{"compound": "KLuO2", "space_group": "P63/mmc", "system": "(11-20) surface, 8.4 Å film", "method": "DFT (r2SCAN)", "theoretical minimum direct energy gap [eV]": 2.238}
{"compound": "RbHS", "space_group": "#11", "method": "hybrid DFT (HSE06)", "theoretical minimum direct energy gap [eV]": 4.193}
{"compound": "(001) Cs₂PaF₇ surface", "space_group": "#15", "system": "film 13.9 angstroms in thickness", "method": "HISS", "theoretical minimum direct energy gap [eV]": 7.413}
{"compound": "(001) perovskite-type CdGeO₃ surface", "system": "film 10.5 angstroms in thickness", "method": "DFT-PBEsol", "theoretical minimum direct energy gap [eV]": 1.161}